regular hafnium–oxygen bond near the interface of amorphous HfO2 deposited on amorphous SiO2 (model 2), 0.9 Å into the amorphous HfO2 from interface 1, total charge 0, reaction: Hf-O + H2O → Hf-OH + H-O
functional: r2SCAN
remark: one path at one site in one model; the bonds that change differ from those named; the top is that of another move than the named bonds'; only H's modes are counted, with one too many at the saddle; not checked against measurements
zero-point energy contribution to the forward reaction barrier for hydrogen (¹H): -0.015 eV
forward-barrier shift from zero-point motion with deuterium: -0.011 eV
ZPE correction to the reverse activation energy (H): -0.016 eV
ΔZPE of the reverse barrier with deuterium: -0.011 eV
ZPE correction to the reaction energy (H): 0.001 eV
zero-point energy contribution to ΔE of reaction, with deuterium: 0.001 eV

amorphous indium zinc oxide with an atomic In:Zn ratio of 1:5, Zn atom (bonded to 3 O; to 4 O without the defect; 3.09 Å from the defect) at interstitial H (charge -1; as H on metal; nearest metals Zn at 1.6 Å, Zn at 1.9 Å, Zn at 2.1 Å, Zn at 3.0 Å and Zn at 3.1 Å)
functional: HSE06 on r2SCAN geometries
remark: such values missed their lab check; a learned potential made the glass; usually not the lowest form at this charge
nuclear quadrupole coupling constant C_Q of ⁶⁷Zn: 55.1 MHz

reaction AlH(CH3)2* → Al(CH3)2* + H* on Al-terminated γ-TiAl(110) precovered with 17.5 F per nm², 1.37 nm² cell
functional: harmonic transition-state theory on rev-vdW-DF2
remark: this method missed its lab check on clean surfaces' barriers; the surface itself rearranges; an adsorbed state may be short-lived; it may split as it lands; the layer has a lower arrangement that the search missed; the barrier may be too high, as the path starts above the reactants' lowest state; the layer rearranges into a higher form than its reference, and a lower one may exist; the search may have missed a lower arrangement of the layer; may include a further rebuilding of the surface
base-10 logarithm of the forward reaction rate constant in s⁻¹ at 200 °C: 1.5
base-10 logarithm of the forward reaction rate constant in s⁻¹ at 300 °C: 3.5
base-10 logarithm of the forward reaction rate constant in s⁻¹ at 400 °C: 4.9

wurtzite aluminium nitride, magnesium–vacancy complex (Mg_Al–V_Al), net spin 3 μB at charge -1 and 2 μB at charge -2
functional: DD-r2SCAN
remark: the spin is unsure; the pair isn't bound at some charges
mass-weighted displacement ΔQ between charge states -1 and -2: 1.16 amu^½ Å
ΔR_max between charge states -1 and -2: 0.13 angstrom

gaseous AsMe2(tBu), name: (tert-butyl)dimethylarsine
functional: ωB97M-V//ωB97X-D3(BJ)
energy change on structural relaxation of the cation after vertical ionization: -0.58 eV

theta-aluminium oxide, cobalt diffusing interstitially, path: the lowest for long-range travel along one line, charge 0
functional: PBEsol
remark: a rival form or path lies close; the supercell may bias an open shell's anisotropy; not checked against measurements
lowest eigenvalue of the saddle-point elastic dipole tensor relative to the orientation-averaged ground state (positive for lattice expansion): -2.6 eV
ΔP2 (ΔP1 ≤ ΔP2 ≤ ΔP3), principal values of the saddle-point elastic dipole minus the orientation-averaged ground-state dipole, positive = expansive: -2.0 eV
maximum eigenvalue of the elastic dipole difference P_saddle − ⟨Pgs⟩, with ⟨ ⟩ the average over orientations (positive = expansive): 6.3 eV

2H-MoS2 (P63/mmc) with Si on 2.08% of the S sites (7.7×10²⁰ cm⁻³), bulk layered crystal, periodic array of neutral dopants, at the undoped r2SCAN+rVV10 lattice, no spin-orbit coupling
functional: HSE06 on r2SCAN+rVV10 geometries
remark: not checked against measurements
theoretical Eg (undoped host): 1.489 eV
energy separation of filled and empty bands in the doped crystal at the calculated k-points: 0.650 eV

interstitial H in amorphous In-Si oxide (In:Si = 5:1), 155-atom sample no. 3
functional: HSE06 (relaxed in HSE06) + transition-state theory with r2SCAN prefactors
remark: a learned potential made the glass; the activation energy is too high, to judge by measurements on In-Ga-Zn oxides
log10 D (cm²/s) at 400 °C, EF at the CBM, with trapping in charge state -1: -12.0

oxygen interstitial near the heterointerface of an amorphous HfO2 film on amorphous In2O3, 1.7 Å into the amorphous HfO2 from interface 2, bonded to 2 In + 1 O at charge +2, bonded to 2 Hf + 1 In at charge -2
functional: r2SCAN
remark: one site in one model; a metastable level in HSE06; not converged with the cell's size; its depth differs with its charge; the same calculation in HSE06 missed its lab check
trap energy ET − EV for the +2/+1 transition, with respect to the a-In2O3 valence band: 0.86 eV
trap energy ET − EV for the +1/0 transition, with respect to the a-In2O3 valence band: 0.63 eV

cubic yttrium(III) oxide, calcium–hafnium complex (Ca_Y–Hf_Y), charge -1, spin 1/2, on the Y site with 6 O at a mean 2.28 Å and the Y site with 6 O at a mean 2.28 Å, about C1 symmetry
functional: HSE06
total spin population on the Ca atoms: 0.00 electrons
total spin population on the Hf atoms: 0.00 electrons
total spin population on the O atoms: 0.39 electrons
total spin population on the Y atoms: 0.61 electrons

alpha-gallium mononitride, iron in an interstitial position (Fe_i), charge +1, 3 unpaired electrons, no free-carrier scattering, 1e20 defects/cm³, averaged over directions
functional: HSE06 (partly with r2SCAN force constants) + T-matrix and Boltzmann transport
remark: the same calculation in r2SCAN missed its lab check on dopants that give free carriers; the defect's scattering is probably a little low; leaves out scattering by the defect's spin or reorientation
drop in κ_lat at room temperature: 52 %
added lattice thermal resistivity Δ(1/κL) at room temperature: 4.6 m K/kW

IGZO in R3m, #160, aluminum in an interstitial position (Al_i), ordered model, charge +3, no free-carrier scattering, 1e20 defects/cm³
functional: HSE06 (partly with r2SCAN force constants) + T-matrix and Boltzmann transport
remark: the same calculation in r2SCAN missed its lab check on dopants that give free carriers; the defect's scattering is probably a little low; the real, disordered material conducts heat much less well
in-plane (⊥ c) lattice thermal conductivity at room temperature: 16.6 W/(m K)
κL ∥ c at room temperature: 12.0 W/(m K)

amorphous mixed oxide of indium, gallium and zinc in the atomic proportions 1:4:1, O atom (of a hydroxyl; neighbours Ga at 2.03 Å (which has 5 O), Ga at 2.06 Å (5 O), In at 2.49 Å (5 O); H at 0.983 Å; 0.98 Å from the defect) at interstitial H (charge -1; as a hydroxyl; nearest metals Ga at 2.4 Å, Ga at 2.5 Å, Ga at 2.6 Å, Ga at 3.0 Å and In at 3.1 Å)
functional: r2SCAN ΔSCF
remark: a learned potential made the glass; metals trap two of the electrons, and in HSE06 such forms are almost never as stable as charge +1; without the cell's charged background, about 0.2 eV higher per unit of positive charge
XPS chemical shift ΔEb of the O 1s level relative to its mean in the defect-free film: 1.31 eV

hexagonal lanthanum(III) oxide in P-3m1, #164, copper incorporated on the lanthanum sublattice (Cu_La), net spin 1 μB at charge -1 and 0 μB at charge -2
functional: HSE06
remark: it has rearranged away from the named sites; one vibration describes it poorly; such barriers missed their lab check, and real ones can be far lower
classical electron trapping barrier from configuration-coordinate potential energy curves, defect charge -1 before capture: 0.10 eV
Marcus barrier for electron capture in charge state -1: 0.11 eV

amorphous mixed oxide of indium, gallium and zinc in the atomic proportions 3:2:1, O atom (bonded to 2 In and 1 Ga; 2.72 Å from the defect) at an O vacancy (charge +2; the missing O was bonded to 1 In and 2 Ga; nearest metals In at 2.3 Å, Ga at 2.3 Å, Ga at 2.4 Å, In at 2.9 Å and In at 3.4 Å)
functional: HSE06 on r2SCAN geometries
remark: such values missed their lab check; a learned potential made the glass; includes a lasting rearrangement of the glass
¹⁷O NMR quadrupolar coupling parameter C_Q: 5.74 MHz

clean MgO(100), recoil ejection of Mg from the surface, kick 50° from the outward normal at a random open azimuth to the Mg atom, which has 5 Mg-O bonds to the surface and lies 0.04 Å below the highest atom, 1.41 nm² cell at 0 K, one trajectory after a recoil of 18.21 eV
functional: r2SCAN molecular dynamics
atomic-sphere magnetic moment of the Mg at t = 6.9 fs: 0.00 μ_B
atomic-sphere magnetic moment of the Mg at t = 13.82 fs: 0.00 μ_B
atomic-sphere magnetic moment of the Mg at t = 20.59 fs: 0.00 μ_B
atomic-sphere magnetic moment of the Mg at t = 28.21 fs: 0.07 μ_B
atomic-sphere magnetic moment of the Mg at t = 36.98 fs: 0.16 μ_B
atomic-sphere magnetic moment of the Mg at t = 47.12 fs: 0.19 μ_B

pristine copper (111) substrate, N atom (in a molecule with no bond to the surface; bonded to 3 C) of intact adsorbed NEt3, coverage 1.14 per nm²
functional: r2SCAN on r2SCAN+rVV10 geometries
remark: a charge-transfer final state, so the main line may lie higher
final-state partial charge on N from Bader analysis, including the charge of the core hole: -1.17 e
adsorbate Bader electron gain in the core-hole state (overstates charge transfer): 0.44

Sb_6 on H-terminated Si(100)-(2×1), one H per dimer atom, lowest form found, unreacted with the surface
functional: r2SCAN+rVV10
remark: this method missed its lab check; rests on an intact structure that is metastable against reacting with the surface
per-atom dissociation energy of the supported cluster into isolated adatoms: 2.13 eV
E_detach (one atom to an isolated adatom): 2.71 eV
cluster binding energy per atom with respect to atoms in vacuum (> 0 if bound): 2.35 eV
E_4 + E_2 − EN (adsorbed clusters, N the total number of atoms): 1.56 eV
E_3 + E_3 − EN (adsorbed clusters, N the total number of atoms): 2.87 eV

an adatom of Pt on free-standing monolayer 1T-SnSe2
functional: HSE06
remark: such sites, shapes and spins missed their lab check
elevation of the platinum atom above the sheet's outer plane of atoms with charge +1: 0.11 angstrom
Bader charge of the Pt atom in charge state +1: -0.21 e
total spin magnetisation (q = 0): 0.0 μ_B
distance from Pt to the nearest Se atom, charge state q = 0: 2.42 angstrom
elevation of the platinum atom above the sheet's outer plane of atoms with charge 0: 0.11 angstrom
Bader charge of the Pt atom in charge state 0: -0.31 e

SiHCl2F + HF → SiHClF2 + HCl (gas-phase protonolysis)
functional: PW6B95-D3(BJ)//ωB97X-D3(BJ)
remark: the same calculation in ωB97M-V missed its lab check on activation energies
enthalpy of activation at 298 K (singlet pathway, from separated reactants): 98.0 kJ mol⁻¹

wurtzite ZnO with Ca on 8.33% of the cation sites, (0001) film at +2% biaxial strain, one quasi-random Zn44Ca4O48 cell, lowest unconstrained path found for polarization reversal in 48 formula units
functional: HSE06 on r2SCAN+rVV10 geometries
remark: not checked against measurements
energy barrier to polarisation reversal, ΔEb: 43.1 meV per formula unit

polar Pca2₁ phase of HfO2 with 6.25 cat.% La and compensating vacancies on 1.56% of O sites, (111) film at 0% biaxial strain, one quasi-random Hf30La2O63 cell, uniform polarization reversal through the tetragonal structure
functional: r2SCAN
remark: not checked against measurements; the tetragonal structure is distorted
energy barrier to polarisation reversal, ΔEb: 69.7 meV per formula unit
reaction energy of polarization switching, E_final − E_initial, without dopant rearrangement: 46.3 meV per formula unit
c-axis spontaneous polarization, half the polarization change on switching: 46.0 μC/cm²

reaction NiCp(NO)* + O* → Ni(NO)* + cyclo[CH(O)CHCHCHCH]* on Ni(111)
functional: optB88-vdW//rev-vdW-DF2
remark: the same calculation in rev-vdW-DF2 missed its lab check; the barrier may be too low, as DFT didn't follow the whole path; only an estimate, as no saddle converged
activation barrier with respect to the separately adsorbed reactants: 2.16 eV

reaction of the NH2O⁻ ion with SiH2(GeH3)-H (a cluster model of SiGe) in water that breaks the Si-H bond, 3 further explicit waters, etchant at 1 mol/L, associative path
functional: PBE0-D3(BJ)/SMD//B3LYP-D4
remark: this method missed its lab check
largest free energy barrier at 25 °C measured from the reactants or any preceding minimum: 69.0 kJ mol⁻¹
log10 of the Eyring rate constant per bond (s⁻¹) at 25 °C and 1 M etchant: 0.7